First-principles data

Q: What does GGA-PBEsol give for Pt2AgGa2 (P-3m1)?
A: The lowest optical phonon at the zone centre (negative if imaginary) is 70.41 cm⁻¹.